Computed values

Calculations on AlCuAg2 (space group P3m1, No. 156) (2.5 GPa) with r2SCAN yield an electronic DOS in a window of about ±0.2 eV centered on the Fermi energy of 0.196 states/eV per atom and an average band velocity magnitude at EF of 10.41 10⁵ m/s.
Calculations on rock-salt HfN (space group Fm-3m) with revPBE yield an electronic DOS in a window of about ±0.2 eV centered on the Fermi energy of 0.317 states/eV per atom, an average band velocity magnitude at EF of 10.52 10⁵ m/s, a G_Hill of 149.8 GPa, a polycrystalline Young's modulus (Hill) of 377.1 GPa, an elastic stiffness c11 of 560.3 GPa and an elastic stiffness c12 of 110.9 GPa. Experiment gives it a shear modulus of 202 GPa (cubic), a Young's modulus of 498 GPa (rock salt, orientation average from single-crystal elastic constants), a C11 of 679 GPa (rock salt) and a C12 of 119 GPa (rock salt).
Calculations on NbRuSr2O6 (space group C2/m, No. 12) (uniaxially strained by -1% along [010]) with PBEsol yield an electronic DOS in a window of about ±0.2 eV centered on the Fermi energy of 0.331 states/eV per atom, a spin polarization ratio near the Fermi energy of -71.70 %, a maximum spin magnetic moment on a single atom of 0.750 Bohr magnetons, a strain-induced change in total energy of 0.823 meV atom⁻¹ and a uniaxial stress (tension positive) of -1.957 GPa.
With PBEsol, we obtain for an atomically thin sheet of VSnS2Se2 (keeping the SnHfS2Se2 lattice) an electronic DOS in a window of about ±0.2 eV centered on the Fermi energy of 0.463 states/eV per atom, a spin polarization ratio near the Fermi energy of 39.11 % and a maximum spin magnetic moment on a single atom of 0.667 Bohr magnetons.
With LDA, we obtain for MnMgGe2N4 (space group Cm, No. 8) an electronic DOS in a window of about ±0.2 eV centered on the Fermi energy of 0.149 states/eV per atom, a spin polarization ratio near the Fermi energy of 47.43 % and a maximum spin magnetic moment on a single atom of 4.507 Bohr magnetons.
Calculations on Li2NaGa2 (space group I4/mmm) (on the lattice of Li2SrGa2) with RPBE yield an electronic DOS in a window of about ±0.2 eV centered on the Fermi energy of 0.466 states/eV per atom.
Calculations on Pt2Pd3Ge2Si3 (space group P3m1) (at 10 GPa) with LDA yield an electronic DOS in a window of about ±0.2 eV centered on the Fermi energy of 0.393 states/eV per atom.
Calculations on TaNb3C4 (space group Cmmm) (+2% biaxial strain in the (001) plane) with PBEsol+SOC yield an electronic DOS in a window of about ±0.2 eV centered on the Fermi energy of 0.369 states/eV per atom.
Calculations on Ni with PBE yield an electronic DOS in a window of about ±0.2 eV centered on the Fermi energy of 1.650 states/eV per atom, an average band velocity magnitude at EF of 2.861 10⁵ m/s, a spin polarization ratio near the Fermi energy of -78.61 %, a G_Hill of 95.32 GPa, a polycrystalline Young's modulus (Hill) of 245.9 GPa and an elastic stiffness c11 of 274.9 GPa. When it is measured, the shear modulus is 76 GPa (electroformed), the Young's modulus is 207 GPa (bulk) and the C11 is 246.5 GPa (single crystal, 293 K, adiabatic).
Calculations on rhombohedral Sb (space group R-3m, No. 166) (+3.6% equibiaxial strain in (0001)) with revPBE (remark: doubtful) yield an electronic DOS in a window of about ±0.2 eV centered on the Fermi energy of 0.072 states/eV per atom.
Calculations on NbTi4N5 (space group I4/m, No. 87) (-3% equibiaxial strain in (001)) with r2SCAN (remark: doubtful: the k-mesh, or the interpolation on it, may be too coarse) yield an electronic DOS in a window of about ±0.2 eV centered on the Fermi energy of 0.355 states/eV per atom.
With PBE, we obtain for ordered Hf0.75Ti0.25B (space group Cmmm, No. 65) (keeping the Hf3TiC4 lattice) an electronic DOS in a window of about ±0.2 eV centered on the Fermi energy of 0.464 states/eV per atom.
With revTPSS, we obtain for GeSnC (space group P3m1, No. 156) an electronic DOS in a window of about ±0.2 eV centered on the Fermi energy of 0.394 states/eV per atom.
With PBEsol, we obtain for GeTiCSn (space group P3m1, No. 156) an electronic DOS in a window of about ±0.2 eV centered on the Fermi energy of 0.685 states/eV per atom and an average band velocity magnitude at EF of 2.730 10⁵ m/s.
Calculations on PdSe (space group F-43m) with r2SCAN yield an electronic DOS in a window of about ±0.2 eV centered on the Fermi energy of 0.912 states/eV per atom and an average band velocity magnitude at EF of 6.233 10⁵ m/s.
Calculations on MoAl2 (space group P4/mmm) (+1.5% biaxial strain in the (001) plane) with r2SCAN yield an electronic DOS in a window of about ±0.2 eV centered on the Fermi energy of 0.459 states/eV per atom, an average band velocity magnitude at EF of 4.299 10⁵ m/s, a strain-induced change in total energy of 5.380 meV atom⁻¹ and an average in-plane normal stress (+ tensile, − compressive) of 2.995 GPa.